Relaxed structures from a DFT study of interstitial H in amorphous In-Ga-Zn oxide (In:Ga:Zn = 2:1:2)

They can include metastable forms and reference structures, such as a clean host or a free molecule. Learned potentials proposed many of the starting structures, and made any amorphous part.

A periodic cell (Ga14HIn28O91Zn28, charge +1), relaxed in r2SCAN:
162
Lattice="12.7228 0 0 0 12.7228 0 0 0 12.7228" pbc="T T T"
O 4.873 9.084 0.226
Zn 8.936 0.844 0.28
In 7.927 3.63 0.273
Zn 0.925 6.747 0.326
Ga 4.663 11.062 0.324
O 5.219 0.626 0.459
O 12.52 2.545 0.54
In 8.345 6.968 0.454
O 7.738 9.136 0.524
Ga 1.895 12.611 0.463
O 3.301 3.805 0.593
Ga 1.594 2.867 0.703
H 5.632 4.781 0.697
Zn 1.368 9.652 0.754
O 2.909 11.108 0.821
O 7.964 11.994 0.885
O 6.016 3.971 1.092
O 9.077 5.099 1.069
Ga 11.381 12.253 1.119
O 12.446 8.092 1.162
O 10.548 10.542 1.296
O 2.472 1.355 1.427
In 4.547 2.357 1.464
O 6.467 6.775 1.532
Ga 8.677 10.457 1.456
O 0.439 12.069 1.484
O 2.538 6.86 1.609
O 7.825 1.978 1.694
In 5.942 8.771 2.042
In 6.512 0.159 2.138
O 10.405 0.786 2.057
Zn 3.053 5.067 2.084
O 5.425 10.978 2.067
Zn 11.658 2.365 2.216
O 9.609 7.565 2.314
O 1.456 3.943 2.364
Ga 11.446 7.816 2.663
O 1.741 9.535 2.751
In 9.781 5.386 2.982
Zn 3.563 10.723 2.961
Ga 2.603 7.932 3.115
Zn 1.154 0.031 3.168
O 5.09 1.518 3.285
O 10.466 3.434 3.349
O 8.683 10.268 3.303
In 6.236 5.89 3.438
O 11.699 6.174 3.419
O 4.228 8.758 3.449
In 8.978 1.852 3.489
O 4.326 5.005 3.478
O 0.218 1.709 3.706
Zn 10.573 10.823 3.786
O 6.819 8.055 3.852
Zn 8.715 8.293 3.916
O 7.539 0.308 3.979
Ga 1.292 3.204 3.998
O 11.646 9.102 3.972
O 8.061 5.263 4.15
O 12.23 11.818 4.056
O 2.77 12.101 4.071
Zn 0.632 10.222 4.174
Zn 3.571 1.118 4.56
O 2.051 7.046 4.673
Zn 0.127 6.12 4.933
Zn 6.261 1.607 4.994
Zn 3.48 5.598 5.105
In 7.839 11.293 5.078
O 10.151 1.538 5.22
O 2.54 2.627 5.216
O 0.33 4.229 5.231
O 5.874 10.635 5.17
Zn 11.155 3.474 5.258
In 12.001 0.717 5.369
In 5.498 8.537 5.384
O 7.724 2.708 5.479
O 5.289 6.384 5.531
O 9.449 7.723 5.571
O 9.798 10.732 5.651
Zn 8.344 4.528 5.94
In 11.139 8.826 6.04
O 4.889 0.764 6.077
O 0.77 9.97 6.104
In 4.317 11.366 6.322
O 10.178 4.483 6.542
O 12.574 7.29 6.476
In 1.85 8.249 6.489
O 3.799 9.113 6.601
Zn 8.841 1.674 6.708
O 2.856 5.2 6.929
O 8.072 12.516 6.9
O 12.353 2.259 7.014
In 1.46 3.452 7.016
Zn 8.259 7.364 6.957
O 11.837 12.348 7.091
In 5.544 5.319 7.284
O 6.65 8.515 7.266
O 2.847 12.264 7.395
O 7.606 5.598 7.512
In 0.979 11.467 7.648
In 9.944 11.453 7.659
O 5.164 3.413 7.866
O 10.756 9.546 7.923
In 4.166 1.455 7.972
O 5.378 11.039 8.22
O 9.918 1.896 8.322
In 10.94 3.809 8.335
Zn 12.657 6.657 8.312
Ga 6.909 12.095 8.314
O 0.199 4.739 8.387
Ga 11.739 1.095 8.52
O 1.817 7.497 8.504
In 4.867 8.803 8.532
O 2.409 2.435 8.6
Ga 2.946 6.014 8.608
O 4.717 6.606 8.771
O 6.196 0.951 8.926
Zn 7.688 9.106 8.932
O 9.014 7.659 8.964
O 8.198 10.947 9.04
O 0.64 0.365 9.14
Zn 6.406 2.995 9.237
O 0.444 10.307 9.24
O 10.724 12.373 9.445
O 8.127 3.606 9.525
Ga 10.503 8.709 9.503
In 8.464 5.639 9.578
O 3.381 9.617 9.731
Zn 3.993 11.387 9.765
O 10.483 5.214 9.858
O 11.991 7.626 9.923
O 3.788 0.544 10.003
O 11.922 2.589 9.991
Ga 2.019 1.223 10.133
Zn 8.955 1.976 10.127
O 2.542 5.084 10.083
O 6.298 8.514 10.177
In 1.469 8.893 10.261
In 0.724 4.072 10.361
Zn 9.254 11.723 10.654
In 12.419 11.721 10.671
Zn 5.862 6.723 10.818
O 10.162 9.952 10.846
O 8.025 0.467 11.029
O 5.544 2.847 11.043
In 5.846 0.714 11.126
Ga 11.289 6.262 11.114
In 3.893 4.071 11.294
O 1.981 2.719 11.393
O 7.544 5.942 11.423
O 5.459 11.294 11.39
O 1.441 12.718 11.476
Zn 6.46 9.577 11.744
Zn 11.362 2.054 11.809
O 0.055 5.481 11.843
O 4.572 5.964 11.928
O 9.44 2.525 12.029
O 0.192 10.107 11.966
O 11.05 0.032 12.091
O 10.176 7.344 12.071
O 1.98 8.13 12.098
In 11.159 9.146 12.521
Zn 3.726 7.508 12.639

A periodic cell (Ga14HIn28O91Zn28, charge +1), relaxed in HSE06:
162
Lattice="12.7228 0 0 0 12.7228 0 0 0 12.7228" pbc="T T T"
O 4.867 9.074 0.234
Zn 8.945 0.807 0.276
Zn 0.897 6.765 0.322
Ga 4.653 11.04 0.331
In 8.003 3.577 0.398
In 8.345 6.973 0.446
O 5.257 0.651 0.46
O 7.724 9.138 0.542
Ga 1.886 12.61 0.454
O 12.523 2.568 0.557
O 3.311 3.796 0.597
Ga 1.597 2.868 0.71
H 5.687 4.743 0.654
Zn 1.343 9.661 0.756
O 2.899 11.109 0.803
O 7.959 11.987 0.908
O 6.041 3.912 1.014
O 9.086 5.119 1.081
Ga 11.378 12.238 1.111
O 12.428 8.11 1.167
O 10.535 10.535 1.274
O 2.478 1.352 1.4
In 4.544 2.343 1.451
O 6.487 6.77 1.548
Ga 8.673 10.451 1.47
O 0.434 12.073 1.475
O 2.523 6.864 1.607
O 7.855 1.952 1.748
In 5.932 8.758 2.038
In 6.509 0.152 2.145
O 10.418 0.766 2.066
Zn 3.067 5.072 2.08
O 5.416 10.978 2.061
Zn 11.649 2.355 2.227
O 9.604 7.564 2.321
O 1.486 3.93 2.377
Ga 11.432 7.827 2.665
O 1.734 9.534 2.757
In 9.783 5.392 2.995
Zn 3.551 10.726 2.958
Ga 2.602 7.937 3.109
Zn 1.136 0.033 3.16
O 5.093 1.526 3.273
O 8.689 10.275 3.314
O 10.446 3.434 3.354
O 11.686 6.189 3.427
O 4.227 8.758 3.438
In 8.991 1.823 3.523
O 4.344 5.052 3.472
In 6.245 5.919 3.459
O 0.212 1.712 3.721
Zn 10.573 10.825 3.821
O 6.8 8.069 3.854
Zn 8.701 8.299 3.911
O 7.532 0.29 3.983
Ga 1.294 3.197 4.006
O 11.636 9.098 3.991
O 2.759 12.118 4.041
O 8.06 5.272 4.147
O 12.233 11.819 4.071
Zn 0.627 10.218 4.194
Zn 3.577 1.107 4.566
O 2.059 7.063 4.675
Zn 0.14 6.122 4.925
Zn 6.263 1.606 4.993
Zn 3.491 5.621 5.111
In 7.837 11.296 5.09
O 10.175 1.521 5.226
O 2.531 2.615 5.221
O 0.337 4.23 5.23
O 5.884 10.632 5.201
Zn 11.164 3.471 5.257
In 12.018 0.714 5.38
In 5.495 8.542 5.389
O 7.751 2.688 5.46
O 5.3 6.391 5.548
O 9.422 7.72 5.571
O 9.776 10.72 5.667
Zn 8.349 4.515 5.933
In 11.107 8.79 6.039
O 4.892 0.756 6.083
O 0.822 9.985 6.114
In 4.342 11.362 6.355
O 12.576 7.304 6.464
In 1.853 8.258 6.487
O 10.18 4.456 6.55
O 3.807 9.105 6.601
Zn 8.864 1.667 6.715
O 2.848 5.192 6.924
O 8.086 12.515 6.906
O 12.363 2.255 7.015
In 1.467 3.444 7.015
Zn 8.24 7.357 6.966
O 11.849 12.349 7.092
In 5.55 5.319 7.288
O 6.636 8.511 7.267
O 2.851 12.251 7.379
O 7.603 5.583 7.514
In 9.964 11.442 7.656
In 0.987 11.472 7.654
O 5.191 3.401 7.805
O 10.781 9.543 7.909
In 4.175 1.454 7.972
O 5.399 11.034 8.227
O 9.927 1.913 8.343
In 10.956 3.809 8.336
Zn 12.663 6.655 8.297
Ga 6.924 12.098 8.316
O 0.201 4.735 8.388
Ga 11.743 1.101 8.524
O 1.82 7.497 8.49
In 4.861 8.791 8.522
O 2.423 2.425 8.58
Ga 2.94 6.007 8.596
O 4.708 6.6 8.754
O 6.193 0.938 8.931
O 9.01 7.666 8.945
Zn 7.674 9.107 8.936
O 8.213 10.946 9.023
O 0.641 0.374 9.138
Zn 6.375 2.997 9.235
O 0.473 10.326 9.253
O 10.74 12.364 9.435
Ga 10.496 8.709 9.485
O 8.085 3.622 9.571
In 8.463 5.64 9.574
O 3.385 9.607 9.714
O 10.473 5.213 9.844
Zn 4.017 11.374 9.767
O 11.974 7.621 9.901
O 3.778 0.529 9.987
O 11.929 2.6 9.999
Ga 2.025 1.233 10.126
O 2.535 5.074 10.065
Zn 8.937 2.005 10.152
O 6.269 8.547 10.167
In 1.483 8.897 10.245
In 0.718 4.082 10.363
Zn 9.261 11.729 10.63
In 12.431 11.731 10.667
Zn 5.848 6.747 10.814
O 10.143 9.932 10.834
O 8.017 0.469 11.032
O 5.442 2.819 10.979
In 5.832 0.721 11.123
Ga 11.278 6.268 11.095
In 3.869 4.084 11.3
O 1.968 2.733 11.388
O 7.559 6.067 11.378
O 5.447 11.304 11.41
O 1.426 0.018 11.473
Zn 11.379 2.055 11.823
O 0.044 5.494 11.823
Zn 6.452 9.579 11.751
O 4.548 5.977 11.904
O 0.168 10.123 11.966
O 11.05 0.029 12.089
O 9.447 2.51 12.063
O 10.193 7.341 12.088
O 1.956 8.139 12.082
In 11.15 9.152 12.503
Zn 3.697 7.509 12.637
